{"compound": "MnFeAl4", "space_group": "P4/mmm", "method": "r2SCAN+SOC", "density of states within about 0.4 eV of the Fermi level [states/eV per atom]": 0.584, "largest spin moment on one atom [μB]": 2.485, "largest orbital moment on one atom, in size [μB]": 0.030}
{"compound": "Ti3SnN", "space_group": "Cmcm", "method": "DFT (PBEsol)", "density of states within about 0.4 eV of the Fermi level [states/eV per atom]": 0.618, "shear modulus (Hill average) [GPa]": 71.97, "Young's modulus (Hill average) [GPa]": 186.2, "highest zone-centre vibration of the computed cell [cm⁻¹]": 621.7, "Poisson's ratio (Hill average)": 0.294, "longitudinal speed of sound in a polycrystal [km/s]": 6.264}
{"compound": "V4AlInC2", "space_group": "P-3m1", "system": "2 + 2 superlattice", "method": "BEEF-vdW", "density of states within about 0.4 eV of the Fermi level [states/eV per atom]": 0.652}
{"compound": "YSi3", "space_group": "Cmcm", "method": "TASK", "density of states within about 0.4 eV of the Fermi level [states/eV per atom]": 0.295}
{"compound": "Mo4Fe", "space_group": "I4/m", "method": "rMS-RPBEl", "density of states within about 0.4 eV of the Fermi level [states/eV per atom]": 0.749, "spin polarisation near the Fermi level [%]": 15.43, "largest spin moment on one atom [μB]": 2.307}
{"compound": "Zn2Sn2Ge2P2BiAs", "space_group": "P1", "system": "1 + 1 superlattice", "method": "v2-sregTM", "density of states within about 0.4 eV of the Fermi level [states/eV per atom]": 0.138}
{"compound": "BaAu2Al2", "space_group": "P4/nmm", "method": "WC", "density of states within about 0.4 eV of the Fermi level [states/eV per atom]": 0.570}
{"compound": "ZrNbFe", "space_group": "P4/mmm", "system": "1 + 1 superlattice", "method": "DFT (PBEsol)", "density of states within about 0.4 eV of the Fermi level [states/eV per atom]": 0.862, "spin polarisation near the Fermi level [%]": 3.00, "largest spin moment on one atom [μB]": 1.039, "magnetocrystalline anisotropy (positive for an easy axis) [meV/atom]": -0.006, "magnetocrystalline anisotropy per volume (positive for an easy axis) [MJ/m³]": -0.056, "orbital moment of the most magnetic element [μB]": 0.012}
{"compound": "CaFeRuNi3", "space_group": "P6/mmm", "system": "1 + 1 superlattice", "method": "DFT (r2SCAN)", "density of states within about 0.4 eV of the Fermi level [states/eV per atom]": 0.690, "spin polarisation near the Fermi level [%]": -36.39, "largest spin moment on one atom [μB]": 3.070}
{"compound": "CaMgLa2Ga8", "space_group": "P-4m2", "system": "2 + 2 superlattice", "method": "DFT (r2SCAN)", "density of states within about 0.4 eV of the Fermi level [states/eV per atom]": 0.483}
{"compound": "Cu4Sn2BiSb", "space_group": "P-6m2", "system": "1 + 1 superlattice", "method": "MGGAC", "density of states within about 0.4 eV of the Fermi level [states/eV per atom]": 0.365}
{"compound": "MgCdTeSe", "space_group": "P4/mmm", "system": "3 + 3 superlattice", "method": "DFT (PBEsol)", "density of states within about 0.4 eV of the Fermi level [states/eV per atom]": 0.196}
{"compound": "ordered Ta0.5Nb0.5S2", "space_group": "P-3m1", "system": "2 + 2 superlattice", "method": "DFT (LDA)", "density of states within about 0.4 eV of the Fermi level [states/eV per atom]": 0.460}
{"compound": "LaFeGe", "space_group": "P4/nmm", "method": "DFT (PBEsol)", "density of states within about 0.4 eV of the Fermi level [states/eV per atom]": 0.941, "shear modulus (Hill average) [GPa]": 36.58, "Young's modulus (Hill average) [GPa]": 94.07, "elastic constant C11 [GPa]": 164.2, "elastic constant C12 [GPa]": 69.43, "elastic constant C13 [GPa]": 39.07}
{"compound": "TaNbGaC", "space_group": "Pc", "system": "2 + 2 superlattice", "method": "DFT (PBEsol)", "density of states within about 0.4 eV of the Fermi level [states/eV per atom]": 0.333}
{"compound": "osbornite (TiN)", "method": "WC", "density of states within about 0.4 eV of the Fermi level [states/eV per atom]": 0.419}
{"compound": "TiTaRe4", "space_group": "F-43m", "method": "DFT (PBEsol)", "density of states within about 0.4 eV of the Fermi level [states/eV per atom]": 1.112}
{"compound": "Co2ZnSi", "space_group": "P4/mmm", "method": "WC", "density of states within about 0.4 eV of the Fermi level [states/eV per atom]": 0.509}
{"compound": "MgCdTe2", "space_group": "Pmmm", "system": "3 + 3 superlattice", "method": "DFT (PBEsol)", "density of states within about 0.4 eV of the Fermi level [states/eV per atom]": 0.342}
{"compound": "BaCaHg2Ge2", "space_group": "P-3m1", "system": "1 + 1 superlattice", "method": "MS2", "density of states within about 0.4 eV of the Fermi level [states/eV per atom]": 0.235}
{"compound": "CrRu2Ga2", "space_group": "I4/mmm", "method": "hybrid DFT (HSE06)", "density of states within about 0.4 eV of the Fermi level [states/eV per atom]": 0.255, "spin polarisation near the Fermi level [%]": 25.27, "largest spin moment on one atom [μB]": 2.942}
{"compound": "MoB", "space_group": "I41/amd", "method": "AM05", "density of states within about 0.4 eV of the Fermi level [states/eV per atom]": 0.358}
{"compound": "MgHfZrPd", "space_group": "P4mm", "method": "DFT (r2SCAN)", "density of states within about 0.4 eV of the Fermi level [states/eV per atom]": 0.540}
{"compound": "Pt4CuAuIn2", "space_group": "P4/nmm", "system": "2 + 2 superlattice", "method": "DFT (LDA)", "density of states within about 0.4 eV of the Fermi level [states/eV per atom]": 0.310}
{"compound": "LaYCo2Bi4", "space_group": "P4/nmm", "system": "2 + 2 superlattice", "method": "EV93", "density of states within about 0.4 eV of the Fermi level [states/eV per atom]": 0.593, "spin polarisation near the Fermi level [%]": -10.42, "largest spin moment on one atom [μB]": 1.019}
{"compound": "Hf4Au2AlIn", "space_group": "P4/nmm", "system": "2 + 2 superlattice", "method": "SOGGA", "density of states within about 0.4 eV of the Fermi level [states/eV per atom]": 0.796}
{"compound": "LaYMgAl", "space_group": "P4mm", "method": "DFT (LDA)", "density of states within about 0.4 eV of the Fermi level [states/eV per atom]": 0.830}
{"compound": "Nb2MoRu4Ag", "space_group": "P4/mmm", "method": "MS-PBEl", "density of states within about 0.4 eV of the Fermi level [states/eV per atom]": 0.759}
{"compound": "L12 VCo3", "method": "DFT (LDA)", "density of states within about 0.4 eV of the Fermi level [states/eV per atom]": 1.034}
{"compound": "VWC2", "space_group": "Imm2", "method": "r2SCAN-L", "density of states within about 0.4 eV of the Fermi level [states/eV per atom]": 0.672}
{"compound": "HfZrNi2Au2Si4", "space_group": "P-4m2", "system": "1 + 1 superlattice", "method": "vdW-DF", "density of states within about 0.4 eV of the Fermi level [states/eV per atom]": 0.370}
{"compound": "TiIr5", "space_group": "Cmmm", "method": "vdW-DF", "density of states within about 0.4 eV of the Fermi level [states/eV per atom]": 0.832}